Computed values

Crystal, Space group, System, Functional, Remark, Result
CaMgF4, Cmcm, -, MS-B86bl, doubtful: it includes the strain energy of another functional's geometry, ΔEf -3.49 eV atom⁻¹
orthorhombic SnAg₂Cu₃, "Amm2, #38", -, BEEF-vdW, -, density of states N(E) averaged over approximately EF ± 0.2 eV 0.298 states/eV per atom
triclinic C₁₀H₈Cl₂F₂N₂Pt, "P-1, #2", under an applied pressure of 1 GPa, HISS, -, electron effective mass 2.33 mₑ
rhombohedral PtMnS₂, "R-3m, #166", "collinear AFM, moments changing sign from one (11-20) plane to the next", DFT-PBEsol, -, density of states N(E) averaged over approximately EF ± 0.4 eV 0.796 states/eV per atom; largest on-site spin moment 1.750 μ_B; total energy relative to the ferromagnetically initialized calculation 185.3 meV per Mn atom